FeF4 (space group I41/amd) | r2SCAN+U | magnetization M 0.00 μB/atom
triclinic strontium copper technetium oxide (Sr2Cu2Tc2O7) (space group #1) | r2SCAN+U | magnetization M 0.00 μB/atom